DFT results

We ran SevenNet-l3i5 (machine-learned potential) on the (0001) surface of ilmenite-type MgSnO3 (R-3) (13.9 Å film) and found that its specific surface energy is 0.84 J/m^2.
When Ti substituting for Ga (site 1 of 4) in InGa4AlP6 (P3m1) (1 in 12) is calculated with optB88-vdW (remark: doubtful: it includes the strain energy of another functional's geometry), the energy of substitution is 0.07 eV.
When Cd3 Se1 Te2 (P3m1) is calculated with PBEsol, the cell length a is 4.496 Å and the length of lattice vector c is 22.05 Å.
When the (11-20) surface of InGaN2 (R3m) (8.5 Å film) is calculated with PBE, the VBM depth below vacuum is 5.22 eV.